Computed values

An O atom (neighbours Zn at 1.87 Å (which has 4 O), Zn at 2.07 Å (4 O), In at 2.10 Å (5 O), Zn at 2.44 Å (5 O); 3.99 Å from the defect) at an O vacancy (charge 0; the missing O was bonded to 1 Ga and 2 Zn; nearest metals Ga at 1.5 Å, Zn at 1.7 Å, Zn at 1.7 Å, Zn at 3.4 Å and Zn at 3.4 Å) in In-Ga-Zn oxide (amorphous, 1:1:4 metal atomic ratio) (1 eV smearing, energy calibration from the experimental ZnO peak position) was studied in r2SCAN with a full core hole (remark: not checked against measurements; a learned potential made the glass), where its peak cross-section of the O K-edge absorption (1st of 3 peaks) equals 0.77 Mb, its peak cross-section of the O K-edge absorption (2nd of 3 peaks) equals 0.88 Mb and its peak cross-section of the O K-edge absorption (3rd of 3 peaks) equals 0.71 Mb.

The magnesium-copper pair (Mg(Hf)–Cu(i)) in monoclinic HfO2 (space group No. 14) (lowest-energy configuration for each charge state) was studied in hybrid DFT (HSE06) (remark: the supercell may bias an open shell's anisotropy; not checked against measurements), where its change in formation energy at a hydrostatic volume change of -1.5% (charge 0) equals 86 meV, its change in formation energy at a hydrostatic volume change of +1.5% (charge 0) equals -82 meV, its change in formation energy at -2% biaxial strain in the (001) plane (charge 0) equals 159 meV, its change in formation energy at +2% biaxial strain in the (001) plane (charge 0) equals -172 meV, its change in formation energy at -1% strain under uniaxial stress along [100] (charge 0) equals 61 meV and its change in formation energy at +1% strain under uniaxial stress along [100] (charge 0) equals -61 meV.

HfCl4 adsorbed on a full inhibitor layer of acetic acid (bound by AcOH + OH* → C2H3O2* + H2O; 0.7 per nm²) on methylated amorphous SiO2 as a model for SiOCH, with 2.8 Si–CH3 nm⁻² and 1.4 OH nm⁻² (supercell area of 1.45 nm²) was studied in transition-state theory on optB88-vdW//r2SCAN+rVV10 (remark: not checked against measurements; one patch of a glass that a learned potential made; the slab may have a lower form; with estimated vibrations), where its Arrhenius activation energy of molecular desorption (250 °C) equals 1.09 eV, its log10 of the rate constant of molecular desorption in s⁻¹ (150 °C) equals 4.1, its log10 of the rate constant of molecular desorption in s⁻¹ (250 °C) equals 6.6 and its log10 of the rate constant of molecular desorption in s⁻¹ (350 °C) equals 8.3.

Within r2SCAN+rVV10, the antipolar Pbca phase of Hf0.5Zr0.5O2 with Fe substituted on 12.5% of the cation sites and 3.12% of the O sites vacant for charge compensation (zero stress, one Hf14Zr14Fe4O62 special quasirandom structure (SQS)) is found to have an effective coordination number of O of 3.4 and a mean bond length of O of 2.120 Å.

the reaction Co(EtCp)2* → Co(cyclo[C(CHCH3)CHCHCHCH])(EtCp)* + H* on Si-terminated CoSi2(111) was studied in r2SCAN+rVV10//rev-vdW-DF2 (remark: this method puts whole depositions too far uphill), where its reaction energy (each species adsorbed separately) equals -0.13 eV.

An O atom (bonded to 4 Zn; 3.92 Å from the defect) at an O vacancy (charge 0; the missing O was bonded to 2 Ga and 1 Zn; nearest metals Ga at 1.6 Å, Ga at 1.6 Å, Zn at 2.9 Å, Zn at 3.4 Å and Zn at 3.4 Å) in amorphous Ga-Zn oxide (Ga:Zn = 1:2) was studied in HSE06 on r2SCAN geometries (remark: such values missed their lab check; a learned potential made the glass; includes a lasting rearrangement of the glass), where its quadrupole coupling C_Q of ¹⁷O equals 4.76 MHz.

Within BEEF-vdW on rev-vdW-DF2 geometries, an ordered monolayer of the phosphonic acid C6H7O3P (R-PO(OH)2 → RPO3H* + ½ H2, R = phenyl) on adsorbate-free TiN(100) (2-molecule cell, 3.2 molecules/nm²) (remark: not checked against measurements) is found to have a reaction energy per molecule (from the uncoated surface and the gas, negative if favourable) of -2.91 eV and a work function of the uncoated surface of 3.15 eV.

Within binary-encounter-Bethe (BEB) theory on Hartree-Fock orbitals with an ωB97M-V threshold, gaseous NiBr(NH2) (name: amidobromonickel) (remark: not checked against measurements; its ionization threshold is unsure; Hartree-Fock's electronic state may differ from DFT's) is found to have an electron-impact ionization rate coefficient (Maxwellian electrons, kT = 2 eV) of 2.8e-16 m³/s, an electron-impact ionization rate coefficient (Maxwellian electrons, kT = 3 eV) of 2.3e-15 m³/s, an electron-impact ionization rate coefficient (Maxwellian electrons, kT = 5 eV) of 1.4e-14 m³/s and an electron-impact ionization rate coefficient (Maxwellian electrons, kT = 10 eV) of 7e-14 m³/s.

O at a vacancy trap site in Mo (space group No. 229) (equilibrated vacancies, P_H2O = P_H2 = 1 bar, provided no compound phase forms) was studied in PBEsol on rescaled r2SCAN geometries (remark: not checked against measurements), where its log10 of the solubility in O atoms per host atom (100 °C) equals -34.5, its log10 of the solubility in O atoms per host atom (400 °C) equals -19.6 and its log10 of the solubility in O atoms per host atom (800 °C) equals -12.6.

the surface reaction Al(CH3)3F_ads → Al(CH3)3_ads + F_ads on single-crystal W(110) was studied in RPBE//rev-vdW-DF2 (remark: a pose with a barely broken bond is lower; only an estimate, as no saddle converged), where its activation barrier from the adsorbed reactant equals 0.12 eV.

Within LAK on r2SCAN geometries, an O atom (bonded to 1 In and 2 Ga; 3.73 Å from the defect) at interstitial H (charge -1; as a hydroxyl; nearest metals Ga at 2.4 Å, Zn at 2.5 Å, Ga at 2.7 Å, In at 2.9 Å and Zn at 3.0 Å) in reduced-density amorphous InGaZnO4 (ρ = 5.53 g cm⁻³) (remark: such values missed their lab check; a learned potential made the glass; metals trap two of the electrons, and in HSE06 such forms are almost never as stable as charge +1; includes a lasting rearrangement of the glass) is found to have a quadrupole coupling C_Q of ¹⁷O of 3.61 MHz.

Within transition-state theory on rev-vdW-DF2//r2SCAN+rVV10, the reaction N-H* + Ru(EtCp)2 → N-Ru(EtCp)* + EtCpH (Ru(EtCp)2 = bis(ethylcyclopentadienyl)ruthenium) at a full inhibitor layer of CF3COOH (bound by CF3COOH + NH2* → C2O2F3* + NH3; 3.4 per nm²), less one molecule per cell, on NH2/NH-terminated amorphous Si3N4 (4.3 NH2/nm², 4.3 NH/nm²) (A = 1.16 nm², P = 10 Pa) (remark: not checked against measurements; its edge-sharing tetrahedra may be unusually reactive; one patch of a glass that a learned potential made; the slab has a lower form; with estimated vibrations) is found to have a Arrhenius activation energy of the reaction from the adsorbed state (250 °C) of 2.82 eV, a log10 of the rate constant of the reaction from the adsorbed state in s⁻¹ (250 °C) of -14.2, a log10 of the reverse rate constant in s⁻¹ (250 °C) of 7.8, a Arrhenius activation energy of desorption of the gaseous product (250 °C) of 0.80 eV, a log10 of the rate constant of desorption of the gaseous product in s⁻¹ (250 °C) of 10.7 and a log10 of the reaction probability per collision (250 °C) of -26.4.

the elementary step TiBr4* → TiBr3* + Br* over the silicon-terminated (021) facet of C49-phase TiSi2 (axis convention a < c < b) was studied in rev-vdW-DF2 (remark: DFT didn't follow the whole path), where its Ti-Br distance in the transition state (breaking bond) equals 2.37 Å, its magnitude of the transition state's imaginary frequency (rigid slab) equals 23 cm-1, its net Bader charge on the adsorbate in the transition state equals -0.20 e and its zero-point correction to the forward barrier equals -0.01 eV.

The reaction H2O(g) → OH* + H* (dissociative adsorption; OH goes to the In atom and H to the P atom) at the two atoms of one dimer (bare In and bare P) on bare InP(001)(2×4) mixed-dimer surface (surface supercell of 2.77 nm²) was studied in RPBE//r2SCAN+rVV10 (remark: not checked against measurements), where its adsorption energy before reaction (negative if bound) equals -0.21 eV and its reaction energy (from the separated reactants to the product) equals -0.15 eV.

the gas-phase dipolar dissociation e⁻ + Ir(CO)(N2) → Ir(CO)⁻ + N2⁺ + e⁻ was studied in B2GP-PLYP-D3(BJ)//ωB97X-D3(BJ) (remark: not checked against measurements; includes a large, rough spin-orbit shift), where its thermochemical threshold energy at 0 K equals 15.26 eV.

The reaction Mo(CO)6 → Mo(CO)5* + CO at a full inhibitor layer of butylamine (bound by BuNH2 + OH* → C4H10N* + H2O; 3.6 per nm²) on non-crystalline Al2O3 with 7.2 surface OH groups per square nanometer (supercell area of 1.11 nm²) was studied in ωB97M-V//r2SCAN+rVV10 (remark: not checked against measurements; one patch of a glass that a learned potential made; the slab has a lower form), where its reaction energy (from the separated reactants to the adsorbed products) equals 0.55 eV.